Computed values

trigonal intermetallic Ni2Al3 in #164, Si_Ni, element-rich limits at μ_i = μ_i(pure element) or where a vacancy formation energy reaches zero, other compounds neglected by optB86b-vdW on r2SCAN geometries (remark: not checked against measurements) -> solution energy (Ni-rich, Si from bulk Si) 1.78 eV, solution energy (Al-rich, Si from bulk Si) 0.24 eV